Task: estimate the DD-r2SCAN result for a Mg dopant on a Zr site in monoclinic zirconia (N↑ − N↓ equivalent to 2 μB at q = +2 and 1 μB at q = +1) (remark: the same atoms are lower as another defect; the host also self-traps holes; from an extrapolated curve; such barriers missed their lab check, and real ones can be far lower).
Answer: classical hole-capture energy barrier from the crossing of the configuration-coordinate curves, initial charge +1 0.06 eV and Marcus-theory energy barrier to hole capture, initial charge +1 0.07 eV

Q: What does rev-vdW-DF2 give for NH3 adsorbed on the Al/Cu-terminated (101) surface of θ-CuAl2 (remark: this method missed its lab check on binding energies)?
A: The harmonic ΔG_ads at 200 °C, 10 Pa is 0.28 eV, the harmonic ΔG_ads at 300 °C, 10 Pa is 0.50 eV and the harmonic ΔG_ads at 400 °C, 10 Pa is 0.72 eV.

Task: estimate the r2SCAN result for decohesion at a (01-12) layer of interstitial hydrogen atoms in alumina in R-3c (corundum phase, H areal density 4.1 nm⁻² or 1 per in-plane primitive cell, neutral supercell, cut across a 1.35 Å interlayer spacing, O termination on both sides) (remark: not checked against measurements).
Answer: change in rigid work of separation per H atom relative to the pure crystal -1.26 eV, peak tensile stress in unrelaxed cleavage 36.8 GPa and relative change in peak traction with respect to the pure crystal -14.6 %

Task: estimate the rev-vdW-DF2//r2SCAN+rVV10 result for the reaction O-Ta(NMe2)4* + NH2 → O-Ta(NMe2)3(NMeCH2)* + NH3 (hydrogen abstraction by a radical; following O-H* + Ta(NMe2)5 → O-Ta(NMe2)4* + HNMe2; the grafted Ta is bonded to one O of the surface) on α-cristobalite SiO2(101) with 4.9 single silanols per nm² (1.63 nm² cell) (remark: not checked against measurements; depends by tenths of an eV on whether the radical is hydrogen-bonded; depends on whether the radical takes a hydrogen bond).
Answer: energy barrier relative to the adsorbed reactants -0.05 eV, ETS relative to the separated reactants -0.28 eV, reverse energy barrier from the product state before desorption 0.93 eV and overall Ea (max. rise from any state to a later state, incl. desorption) 0.12 eV

Task: estimate the ωB97M-V/SMD//B3LYP-D4 with no outer waters and a literature proton hydration energy result for [TiCl(OH)3(H2O)2](aq) + e⁻ ⇌ [TiCl(OH)3(H2O)2]⁻(aq) (remark: this method missed its lab check; the method's mean absolute error on like measurements is 0.49 V).
Answer: standard electrode potential relative to the standard hydrogen electrode (SHE) -0.67 V

Task: estimate the r2SCAN+rVV10 result for a single Mn_ad on clean NiSi(010) (standard Pnma setting, b shorter than a and c) (remark: this method missed its lab check on barriers; probably depends on the cell's size; the thin slab distorts; the surface is metastable, as it has a lower form).
Answer: activation energy for adatom hopping in the second easiest direction 1.397 eV

Task: estimate the DD-r2SCAN result for Al on Si's site next to interstitial Cr in diamond cubic Si in Fd-3m (in its lowest form at each charge).
Answer: trap level Et − Ev (+/0) 0.27 eV, pressure coefficient of ε(+1/0) − EV 1 meV/GPa and shift per unit pressure of the (+1/0) trap depth measured from the conduction band edge, EC − ET -18 meV/GPa

Task: estimate the rev-vdW-DF2 result for (CH3)2NNH2* → N(CH3)2* + NH2* on PF3-precovered Ir(111) (2.9 PF3/nm²) (slab cell with a surface area of 1.03 nm²) (remark: this method missed its lab check on clean surfaces' barriers; any barrier to entering the layer is left out).
Answer: ETS − E(gas-phase reactant) -1.73 eV

Task: estimate the r2SCAN result for an In atom (with a share of the trapped electrons; neighbours O at 2.12, 2.15, 2.17 and 2.21 Å; nearest metal In at 2.91 Å; 3.73 Å from the defect) at an O vacancy holding one H (charge -1; as H on metal; the missing O was bonded to 2 In and 2 Zn; nearest metals Zn at 1.7 Å, Zn at 2.0 Å, In at 2.3 Å, In at 2.4 Å and Ga at 3.5 Å) in amorphous InGaZnO_x (In/Ga/Zn molar ratio 5/1/3) (remark: not checked against measurements; a learned potential made the glass; it may ionize in a larger cell; metals trap two of the electrons, and in HSE06 such forms are almost never as stable as charge +1; without the cell's charged background, about 0.2 eV higher per unit of positive charge; with the core hole its sign may differ).
Answer: In 1s binding energy shift in the initial-state approximation, relative to the In mean in the pristine film 0.19 eV and initial-state In 1s core-level shift (CLS) from the same atom's binding energy in the pristine structure 0.33 eV

Q: What does r2SCAN on HSE06 geometries give for C on O's site next to Zr on Hf's site in HfO2 in Pca21 (charge -1, spin 1/2, on the O site with 4 Hf at a mean 2.18 Å, about C1 symmetry, nucleus: C with 3 Hf at 2.13 to 2.22 Å and 1 Zr at 2.19 Å, part of the defect and with the most spin) (remark: this charge is never the stable one; the electron may be partly the host's own; in a test radical the isotropic part was over 25% off the all-electron value)?
A: The A_iso(¹³C) is 78.5 MHz and the dipolar part of the ¹³C hyperfine interaction, (A∥ − A_iso)/2 is 59.8 MHz.

Q: What does rev-vdW-DF2 give for the decomposition of chemisorbed or physisorbed RuF4 to surface-bound RuF3 and F on Al/Ru-terminated RuAl(110) (remark: this method puts whole depositions too far uphill)?
A: The surface reaction energy ΔE, each adsorbate in its own cell is -0.66 eV.

Task: estimate the r2SCAN result for B substituting for Si at the metastable form of the coincidence interface of C54 TiSi2(001) with N-terminated TiN(111) (substituting on the most compressed Si site, one solute atom per 1.38 nm², matched at 7:19 surface cells, rotated by 4.2°, TiN strained by -3.1% and -3.6%, with a the shortest axis and c the longest) (remark: not checked against measurements; an idealized interface, with no sites tried inside the TiN; the clean interface may be only metastable; the solute relaxes over 1 Å off that site).
Answer: impurity segregation energy with respect to a substitutional lattice site in bulk TiSi2 (negative if bound) -0.88 eV

Task: estimate the HSE06-D3(BJ)//r2SCAN+rVV10 result for the ligand transfer O* + SOCl2 → O-SOCl* + Cl*, which hands Cl to a top Sc atom (originally bonded to 5 O) on bare bixbyite Sc2O3(111) (1.67 nm² cell) (remark: not checked against measurements; the ligand ends on another atom).
Answer: reaction energy ΔEr from the isolated reactants to the product -3.39 eV and best-site reaction energy, ΔEr, with the separated reactants as the zero of energy -3.57 eV

Q: What does DD-PBE0 on HSE06 geometries give for a pair made of a N dopant on an O site and a Ti dopant on a Hf site in zircon-type hafnium silicate (charge 0, spin 1/2, about Cs symmetry, nucleus: N with 1 Si at 1.73 Å, 1 Ti at 2.06 Å and 1 Hf at 2.31 Å, part of the defect and with the most spin)?
A: The isotropic hyperfine parameter A_iso of ¹⁴N is 26.7 MHz, the ¹⁴N anisotropic hyperfine constant b (A∥ = a + 2b) is 38.7 MHz, the e²Qq/h (¹⁴N) is 5.65 MHz and the local spin population from Voronoi analysis is 0.879 electrons.

Q: What does LAK on r2SCAN geometries give for an O atom (bonded to 3 In and 1 Zn; 3.56 Å from the defect) at interstitial H (charge -1; as a hydroxyl; nearest metals Zn at 2.5 Å, Zn at 2.6 Å, In at 2.7 Å, In at 2.8 Å and In at 2.9 Å) in amorphous oxide of In and Zn in the atomic ratio 2:1 (remark: such values missed their lab check; a learned potential made the glass; metals trap two of the electrons, and in HSE06 such forms are almost never as stable as charge +1; includes a lasting rearrangement of the glass; the sign means little, as η is near 1)?
A: The NQCC C_Q for ¹⁷O is -0.80 MHz.

Q: What does HSE06 give for interstitial Li in Al8SbAs7 in F-43m (an ordered alloy)?
A: The d_min(Li–As), q = +1 is 2.48 Å.

Q: What does transition-state theory with Eckart tunneling on PBE0-D3(BJ)//ωB97X-D3(BJ) give for the gas-phase protolysis MoOF4 + CH3CH(CH3)OH → MoO(CH3CH(CH3)O)F3 + HF (remark: the same calculation in ωB97M-V missed its lab check on rates)?
A: The base-10 logarithm of the limiting high-pressure rate constant k∞ in cm³ molecule⁻¹ s⁻¹ at 100 °C is -15.3, the base-10 logarithm of the limiting high-pressure rate constant k∞ in cm³ molecule⁻¹ s⁻¹ at 200 °C is -15.2, the base-10 logarithm of the limiting high-pressure rate constant k∞ in cm³ molecule⁻¹ s⁻¹ at 300 °C is -15.2 and the base-10 logarithm of the limiting high-pressure rate constant k∞ in cm³ molecule⁻¹ s⁻¹ at 400 °C is -15.1.

Task: estimate the r2SCAN result for an O atom (bonded to 2 In and 1 Ga; 2.98 Å from the defect) at an O vacancy holding one H (charge +1; as H on metal; the missing O was bonded to 1 In and 2 Ga; nearest metals Ga at 1.9 Å, Ga at 1.9 Å, In at 2.4 Å, In at 3.4 Å and Ga at 3.5 Å) in amorphous oxide of In and Ga in the atomic ratio 1:1 (remark: such values missed their lab check; a learned potential made the glass).
Answer: NQCC C_Q for ¹⁷O 5.39 MHz and electric-field-gradient (EFG) asymmetry η 0.61

Q: What does optB88-vdW//rev-vdW-DF2 give for the loss of one Cl atom from adsorbed MoOCl4 to the Mo(321) surface, leaving MoOCl3* and Cl*, at a chlorine precoverage of 7.2 atoms per nm² (slab cell with a surface area of 1.11 nm²) (remark: the same calculation in rev-vdW-DF2 missed its lab check on clean surfaces' barriers; the saddle has no imaginary mode on a rigid slab; the layer rearranges into a higher form than its reference, and a lower one may exist; any barrier to entering the layer is left out)?
A: The ETS − E(gas-phase reactant) is -2.44 eV.

Q: What does ωB97X-D3(BJ) give for the ligand redistribution WOCl4(g) + GeH4(g) → WH(O)Cl3(g) + GeH3Cl(g)?
A: The length of the newly formed W–H bond in the first product is 1.69 Å, the BO_Mayer(W–H) of the new bond in product 1 is 0.91, the Hirshfeld charge of W in the first product is 0.64 e, the new Ge–Cl bond length in the second product is 2.15 Å, the MBO of the newly formed Ge–Cl bond in product 2 is 1.01 and the partial atomic charge of germanium in the second product (Hirshfeld method) is 0.33 e.

Q: What does HISS give for Au on Ga's site in β-Ga2O3 in C2/m (on the Ga site with 6 O neighbours at a mean 2.00 Å, net spin 0 μB at charge +2 and 1 μB at charge +1) (remark: the host also self-traps holes; such barriers missed their lab check, and real ones can be far lower)?
A: The classical hole-capture energy barrier from the crossing of the configuration-coordinate curves, initial charge +1 is 0.03 eV and the Marcus-theory energy barrier to hole capture, initial charge +1 is 0.03 eV.

Task: estimate the HSE06 result for fluorine interstitial close to the amorphous Al2O3/amorphous InGaZn4O7 interface (5.3 Å from interface 1 in a-Al2O3, bonded to 2 Al for q = +1 and to 1 Al for q = -1) (remark: one site in one model).
Answer: total spin magnetization in charge state +1 0.00 μB, nearest-neighbor distance of the F atom, to Al, charge state +1 1.813 Å and Q(F) from IAO analysis, charge state +1 -0.48 e

Q: What does transition-state theory with Eckart tunneling on ωB97M-V//ωB97X-D3(BJ) give for the gas-phase abstraction ScCp2Cl + H → ScCp2 + HCl (remark: not checked against measurements)?
A: The base-10 logarithm of the limiting high-pressure rate constant k∞ in cm³ molecule⁻¹ s⁻¹ at 100 °C is -14.6, the base-10 logarithm of the limiting high-pressure rate constant k∞ in cm³ molecule⁻¹ s⁻¹ at 200 °C is -13.7, the base-10 logarithm of the limiting high-pressure rate constant k∞ in cm³ molecule⁻¹ s⁻¹ at 300 °C is -13.1 and the base-10 logarithm of the limiting high-pressure rate constant k∞ in cm³ molecule⁻¹ s⁻¹ at 400 °C is -12.6.

Q: What does r2SCAN give for an In atom (bonded to 5 O; 2.75 Å from the defect) at interstitial H (charge -1; as H on metal; nearest metals Zn at 1.7 Å, In at 2.0 Å, In at 2.8 Å, Zn at 3.1 Å and Ga at 3.4 Å) in amorphous InGaZnO_x (In/Ga/Zn molar ratio 1/1/2) (remark: such values missed their lab check, which had only other elements; a learned potential made the glass; usually not the lowest form at this charge; the sign means little, as η is near 1)?
A: The ¹¹⁵In NMR quadrupolar coupling parameter C_Q is -210 MHz and the electric-field-gradient (EFG) asymmetry η is 0.90.

Q: What does PBEsol ΔSCF on r2SCAN+rVV10 geometries give for a Si atom (in SiH3; bonded to 3 H, and to O of the surface) of reacted SiH4 (split into SiH3 (on O) and H (on Zn)) on hydroxyl-terminated wurtzite ZnO(0001) with bridging OH at a surface density of 5.6 nm⁻² (surface coverage 0.92 nm⁻²) (remark: not checked against measurements; the slab has an unscreened polarization field; other products may be lower)?
A: The silicon 2p3/2 core-electron binding energy shift (ΔCEBE) from Si bonded to 4 H in gaseous SiH4 is -3.24 eV.

Q: What does PBEsol give for S_Nb at the 1/2⟨111⟩ screw dislocation in niobium in Im-3m (slip vector 1/2⟨111⟩, line sense along ⟨111⟩, one defect per 8.5 Å of dislocation length)?
A: The shortest interatomic distance to S at the core is 2.52 Å, the Löwdin charge on S at the dislocation core is -0.03 e, the distance from the dislocation core center to the most stable site is 1.9 Å and the excess Voronoi cell volume at its preferred segregation site in the solute-free core is 2.8 %.

Task: estimate the r2SCAN result for an In atom (bonded to 5 O; 3.44 Å from the defect) at interstitial H (charge +1; as a hydroxyl; nearest metals Zn at 2.3 Å, Ga at 2.5 Å, In at 2.6 Å, In at 3.4 Å and In at 3.4 Å) in amorphous In-Ga-Zn oxide (In:Ga:Zn = 4:1:1) (remark: not checked against measurements; a learned potential made the glass; includes a lasting rearrangement of the glass; without the cell's charged background, about 0.2 eV higher per unit of positive charge; with the core hole its sign may differ).
Answer: In 1s binding energy shift in the initial-state approximation, relative to the In mean in the pristine film 0.21 eV and initial-state In 1s core-level shift (CLS) from the same atom's binding energy in the pristine structure 0.18 eV

Task: estimate the HSE06 on r2SCAN geometries result for a Ga atom (bonded to 4 O; 3.34 Å from the defect) at an O vacancy holding one H (charge +1; as H on metal; the missing O was bonded to 2 Ga; nearest metals Ga at 1.8 Å, Ga at 2.0 Å, Ga at 2.7 Å, In at 3.3 Å and In at 3.6 Å) in amorphous oxide of In and Ga in the atomic ratio 1:2 (remark: such values missed their lab check; a learned potential made the glass).
Answer: ⁷¹Ga QCC (C_Q) -15.5 MHz

Q: What does r2SCAN+rVV10 give for layered hexagonal Al0.67Sc0.33N alloyed with Zn and Si (2.08% and 2.08% of the cation sublattice, respectively), flat layers imposed (stress-free, Al30Sc16SiZnN48 SQS supercell, one configuration)?
A: The volume/cation is 21.80 Å3 and the unit-cell c/a ratio is 1.249.

Q: What does DD-RSH-CAM give for a Si dopant on a S site in sphalerite (zinc sulfide)?
A: The d_min(Si–Zn), q = 0 is 2.35 Å, the off-center distance of the Si dopant, charge state 0 is 0.07 Å, the d_min(Si–Zn), q = -1 is 2.30 Å, the off-center distance of the Si dopant, charge state -1 is 0.11 Å, the d_min(Si–Zn), q = -2 is 2.27 Å and the off-center distance of the Si dopant, charge state -2 is 0.05 Å.

Task: estimate the r2SCAN+rVV10 result for a surface Ti atom (bonded to 5 O, and to O of the adsorbate; 0.9 Å below the adsorbate-free surface's top heavy atom; one of 2 alike) beside intact adsorbed W(CO)6 on bare, unpassivated (101) surface of the anatase polymorph of TiO2 (surface coverage 0.86 nm⁻²).
Answer: shortest Ti–O bond length 1.78 Å, max. Ti-O bond distance 2.03 Å and Ti–O bond length to the adsorbate 2.57 Å

Task: estimate the r2SCAN with HSE06 band edges result for the Mo interstitial in Al7BN8 in Cm (ordered alloy) (remark: a lower state may be missing; less sure for a partly filled d or f shell; a charge may not be stable; the carriers may be the host's own; the host's gap may be too narrow).
Answer: trap level Et − Ev (2-/3-) 5.06 eV and trap depth Ec − Et (2-/3-) 0.03 eV